Computed values

amorphous In-Zn mixed oxide with a molar In-to-Zn ratio of 1:1, In atom (bonded to 6 O; to 5 O without the defect; 3.80 Å from the defect) at an O vacancy (charge 0; the missing O was bonded to 4 In; nearest metals In at 1.4 Å, In at 2.0 Å, In at 2.4 Å, In at 2.5 Å and Zn at 3.3 Å) by r²SCAN (remark: such values missed their lab check, which had only other elements; a learned potential made the glass; the sign means little, as η is near 1) → quadrupole coupling C_Q of ¹¹⁵In 175 MHz, field-gradient asymmetry η 0.91
amorphous oxide with a metal composition of In:Ga:Zn = 1:4:1, In atom (bonded to 5 O at 2.04 to 2.51 Å), defect-free, melt-quenched sample 3 by LAK on r2SCAN geometries (remark: such values missed their lab check, which had only other elements; a learned potential made the glass) → quadrupole coupling C_Q of ¹¹⁵In -291 MHz
protolytic elimination of CH4 from Si(CH3)4 + CH3OH to form Si(CH3)3(OCH3) in the gas phase by transition-state theory with Eckart tunneling on ωB97M-V//ωB97X-D3(BJ) (remark: this method missed its lab check on rates) → log10 of the reaction probability per collision (100 °C, high-pressure limit) -30.5, log10 of the reaction probability per collision (200 °C, high-pressure limit) -25.0, log10 of the reaction probability per collision (300 °C, high-pressure limit) -21.5, log10 of the reaction probability per collision (400 °C, high-pressure limit) -18.9
wurtzite ZnS with Cd on 50% of the cation sites, stress-free, one quasi-random Zn24Cd24S48 cell, single domain by r2SCAN+rVV10 (remark: not checked against measurements) → piezoelectric constant d33,f of a clamped film (along c) 3.26 pm/V
wurtzite gallium nitride, substitutional beryllium on the gallium site adjacent to substitutional indium on the gallium site, charge 0, spin 1/2, about C1 symmetry, nucleus: N with 4 Ga at 1.95 Å, 2.99 Å from the atom with the most spin by DD-PBE0 on HSE06 geometries → isotropic ¹⁴N hyperfine coupling a 3.89 MHz, axial ¹⁴N hyperfine coupling b (A∥ = a + 2b) 2.72 MHz, quadrupole coupling eQVzz/h of ¹⁴N 0.26 MHz, net spin on the atom (in its Voronoi cell) 0.048 electrons
diffusion of P toward the bulk at the Ni/Si-terminated NiSi(111) surface, b<a<c, 1.3 P/nm², from the preferred site on the surface down to the preferred site no deeper than 2.15 Å by BEEF-vdW on rescaled rev-vdW-DF2 geometries (remark: not checked against measurements; the saddle leads to a state with a displaced host atom) → overall barrier (without zero-point energy) 3.27 eV
amorphous Ga-Zn mixed oxide with a molar Ga-to-Zn ratio of 2:1, Zn atom (bonded to 5 O; to 6 O without the defect; 2.43 Å from the defect) at an O vacancy (charge +2; the missing O was bonded to 2 Ga and 1 Zn; nearest metals Zn at 2.4 Å, Ga at 2.5 Å, Ga at 2.8 Å, Ga at 2.9 Å and Zn at 3.3 Å) by r²SCAN (remark: such values missed their lab check; a learned potential made the glass) → quadrupole coupling C_Q of ⁶⁷Zn 26.6 MHz, field-gradient asymmetry η 0.12
HfO2/GaAs(110) interface with a nearby arsenic vacancy, depth 0.9 Å into GaAs from interface 1 (top GaAs(110)/HfO2 interface), bonded to 3 Ga and 1 Hf by r²SCAN (remark: one site in one model; a metastable level in HSE06; includes a wider rearrangement of the stack; the defect moves or rebonds away from this site; not converged with the cell's size; the same calculation in HSE06 missed its lab check) → transition level above valence band of GaAs (-1/-2) 0.81 eV
gaseous SiCl2(thf), name: dichloro(tetrahydrofuran)silicon by binary-encounter-Bethe (BEB) theory on G0W0 levels//ωB97X-D3(BJ) (remark: not checked against measurements) → total electron-impact ionization cross section at 70 eV 22.9 Å², total electron-impact ionization cross section at 100 eV 22.0 Å², total electron-impact ionization cross section at 200 eV 17.2 Å², total electron-impact ionization cross section at 500 eV 9.93 Å², total electron-impact ionization cross section at 1000 eV 5.98 Å²
conversion of adsorbed Ir(acac)(CO)2 into Ir(CH3C(O)CC(CH3)O)(CO)2* and H* on Ir(211) pre-covered with 7.7 NH species nm⁻², 1.82 nm² cell, acac: acetylacetonate by harmonic transition-state theory on rev-vdW-DF2 (remark: this method missed its lab check on clean surfaces' barriers; it may split as it lands; the barrier may be far too high, as the path may not begin at the reactant's lowest pose; may be too fast, as any rise to the separated fragments isn't counted) → log10 of the forward rate constant in s⁻¹ (200 °C) 7.6, log10 of the forward rate constant in s⁻¹ (300 °C) 8.8, log10 of the forward rate constant in s⁻¹ (400 °C) 9.6
amorphous InGaZnO4 with 6.9 OH per nm², Cl atom (in BCl; bonded to B) of the adsorbed product of the step O-H* + O-BCl2* → (O)2BCl* + HCl (earlier: BCl3 binds at O-H and loses Cl as HCl), coverage 0.86 per nm² by r2SCAN ΔSCF on r2SCAN+rVV10 geometries (remark: not checked against measurements; one small patch, and a learned potential made the glass; the surface is metastable, as it has a lower form; the product may have lower forms) → core-level Cl 2p3/2 binding-energy shift (relative to Cl bonded to B in gaseous BCl3) -2.84 eV, initial-state part of the Cl 2p3/2 shift (relative to Cl bonded to B in gaseous BCl3) -1.68 eV, final-state (screening) part of the Cl 2p3/2 shift (relative to Cl bonded to B in gaseous BCl3) -1.16 eV
a Si vacancy near the interface of pseudomorphic Ge on Si(001), 3.4 Å into the Si from interface 1, at a site bonded to 4 Si, Fermi level at the VBM of Ge, against Si by r²SCAN (remark: one site in one model; not checked against measurements) → formation energy (charge 0) 3.87 eV, formation energy (charge -2) 3.22 eV
H diffusion into the Ru(10-10) surface, adsorbed hydrogen at 10.1 atoms/nm² (7 per cell), the least strongly bound atom entering from its preferred surface site to the preferred site 0–2.15 Å deep, co-adsorbates left on the surface, classical over-barrier hopping without tunneling by rev-vdW-DF2 + harmonic transition-state theory (remark: not checked against measurements) → log10 of the rate constant in s⁻¹ (200 °C) 1.4, log10 of the rate constant in s⁻¹ (300 °C) 3.4, log10 of the rate constant in s⁻¹ (400 °C) 4.8
amorphous oxide with a metal composition of In:Ga:Zn = 3:1:1, O atom (bonded to 4 In; 3.57 Å from the defect) at an O vacancy (charge 0; the missing O was bonded to 4 In; nearest metals In at 1.8 Å, In at 1.9 Å, In at 2.3 Å, In at 2.8 Å and Zn at 3.8 Å) by r²SCAN (remark: such values missed their lab check; a learned potential made the glass; the structure isn't a minimum in HSE06; includes a lasting rearrangement of the glass) → quadrupole coupling C_Q of ¹⁷O 2.15 MHz, field-gradient asymmetry η 0.40
rhombohedral LAO, ruthenium interstitial defect by G0W0@r2SCAN + r2SCAN relaxation energies (remark: a lower state may be missing; less sure for a partly filled d or f shell; r2SCAN misplaces the host's 4f levels; an unsure finite-size correction; the carriers may be the host's own; a charge may not be stable; the host's gap may be too narrow; not converged with the cell's size; not checked against measurements) → transition level above valence band (+5/+4) 0.09 eV
second intermediate in the aqueous cleavage of the Si-As bond of SiF3-AsH2 (a cluster model of arsenic-doped silicon) by OH⁻, 3 further explicit waters, etchant at 1 mol/L, associative path; at this point: with the bond broken and a new group on the center by ωB97M-V/SMD//B3LYP-D4 → intrinsic atomic orbital charge on the central Si 2.11 e, intrinsic atomic orbital charge on the leaving As -0.70 e, Si-O Wiberg bond order (new bond) 0.89
HfSiO4 (I41/amd), F on O's site next to P on Si's site, charge -1, spin 1/2, about C1 symmetry, nucleus: P with 3 O at 1.66 to 1.78 Å and 1 Si at 2.45 Å, part of the defect and with the most spin by PBEsol on HSE06 geometries (remark: this charge is never the stable one; the isotropic part lacks core polarization; in a test radical the isotropic part was over 25% off the all-electron value) → isotropic ³¹P hyperfine coupling a 1537 MHz, axial ³¹P hyperfine coupling b (A∥ = a + 2b) 168 MHz
Cl-adsorbed InP(110) (θ = 10.9 Cl/nm², initially adsorbate-free surface), removal of one surface atom as InCl(g), 1.47 nm^2 surface supercell by RPBE//r2SCAN+rVV10 (remark: not checked against measurements; a rebuilt layer, which a real surface needn't reach; an upper bound) → removal energy (at the easiest site found, with any ligands taken from the surface) 0.77 eV
amorphous oxide with a metal composition of In:Ga:Zn = 2:1:2, metal atom (of those within 4 Å) whose 1s level changes most at interstitial H (charge +1) by r2SCAN ΔSCF (remark: not checked against measurements; a learned potential made the glass; without the cell's charged background, about 0.2 eV higher per unit of positive charge; some sites aren't minima in HSE06; some sites include a lasting rearrangement of the glass) → core-level Zn 2p binding-energy shift (relative to its element's mean in the defect-free film, mean over 14 sites where that is Zn) 0.05 eV, core-level Zn 2p binding-energy shift (relative to its element's mean in the defect-free film, lowest of 14 sites where that is Zn) -0.70 eV, core-level Zn 2p binding-energy shift (relative to its element's mean in the defect-free film, highest of 14 sites where that is Zn) 0.63 eV
(0001) surface of β-Si3N4 bearing 6.0 NH2 and 6.0 NH per square nanometer, band of the torsion of CH3 bonded to C (one mode per cell) at the reacting site after the step N-H* + Mo(NtBu)2(NMe2)2 → N-Mo(NtBu)2(NMe2)* + HNMe2, supercell cross-section 1.5 nm² by PBEsol (remark: such values missed their lab check in r2SCAN+rVV10; the product may have lower forms) → harmonic wavenumber 271 cm-1
polar orthorhombic (Pca21) Hf0.5Zr0.5O2 with Sr on 3.12% of the cation sites and compensating vacancies on 1.56% of the O sites, (001) film at +3% biaxial strain, one quasi-random Zr16Hf15SrO63 cell, uniform polarization reversal with oxygen crossing the cation planes, through Pbcm by r2SCAN+rVV10 → mean travel of the anions relative to the cations 0.762 Å, effective charge of an anion over its travel -2.10 e
bond scission in CH2CCHC* yielding CHCCHC* + H* on Si-terminated HfSi(210) (axes chosen so that b < c < a) by rev-vdW-DF2 (remark: not checked against measurements) → reaction energy (each species adsorbed separately) 0.62 eV
a regular Si-Si bond with added H near the interface of SiO2 on relaxed Si0.25Ge0.75(001), 0.7 Å into the Si0.25Ge0.75 from interface 2 by r²SCAN (remark: one site in one model; the passivant doesn't stay bonded at the defect; the defect moves or rebonds away from this site; its rebonding leaves an atom further out short of a bond; the same calculation in HSE06 missed its lab check) → transition level above valence band of Si0.25Ge0.75 (+1/-1) 0.21 eV
a 3-atom Bi cluster on hydroxylated α-Al2O3(0001), with 15.3 bridging OH per nm², unreacted with the surface by rev-vdW-DF2 (remark: the same calculation in r2SCAN+rVV10 missed its lab check; the flat form isn't level) → energy of the heaped or upright form less the flat-lying form 0.43 eV